Calculated properties

With r²SCAN, for its lowest face, we obtain for trigonal CsSi27Sb3 [P-31m] a surface energy of 0.13 J/m² and a work function of 2.01 eV.
With r²SCAN, for its lowest face, we obtain for CsRh28Te4 [P4/mmm] a surface energy of 0.18 J/m² and a work function of 1.21 eV.
Calculations on orthorhombic Ta49As6Se17 [Pmm2] with r²SCAN+rVV10, for its lowest face yield a surface energy of 0.36 J/m² and a work function of 3.88 eV.
With r²SCAN+rVV10, for its lowest face, we obtain for cubic PbSn7Te8 [Fm-3m] a surface energy of 0.34 J/m².
Calculations on monoclinic Y7Th2C3N3F6 [Cm] with r²SCAN, for its lowest face yield a surface energy of 0.33 J/m² and a work function of 2.83 eV.
With r²SCAN, for its lowest face, we obtain for trigonal LiTi2Ta6Nb10C15S6 [P-31m] a surface energy of 0.26 J/m² and a work function of 4.03 eV.
Calculations on Zr3Ge2AsSeS2 [P-4m2] with r²SCAN, for its lowest face yield a surface energy of 0.14 J/m² and a work function of 4.56 eV.
Calculations on tetragonal Li2Ni2B [P4/mbm] with r²SCAN, for its lowest face yield a surface energy of 0.70 J/m² and a work function of 2.06 eV.
With r²SCAN, for its lowest face, we obtain for tetragonal AlN [P42/mnm] a surface energy of 1.73 J/m² and an ionisation energy of the face of 5.79 eV.
With r²SCAN, for its lowest face, we obtain for Hf4C3As [P63/mmc] a surface energy of 1.96 J/m² and a work function of 5.61 eV.
Calculations on Hf2HgSnB3 [P-3m1] with r²SCAN, for its lowest face yield a surface energy of 0.41 J/m² and a work function of 4.24 eV.
With r²SCAN, for its lowest face, we obtain for CsTlLa2Th2Ti2O12 [Pmma] a surface energy of 0.05 J/m² and an ionisation energy of the face of 3.19 eV.
Calculations on monoclinic NaLiCu2Si4O12 [C2/m] with r²SCAN+U, for its lowest face yield a surface energy of 0.15 J/m² and an ionisation energy of the face of 5.93 eV.
With PBEsol, for its lowest face, we obtain for Ta4W18SbP [P4mm] a surface energy of 0.40 J/m² and a work function of 4.65 eV.
Calculations on YNb3O6 [P63/mcm] with r²SCAN, for its lowest face yield a surface energy of 1.72 J/m² and a work function of 2.87 eV.
With r²SCAN+rVV10, for its lowest face, we obtain for tetragonal Ba2H2Te [I4/mmm] a surface energy of 0.49 J/m² and an ionisation energy of the face of 3.84 eV.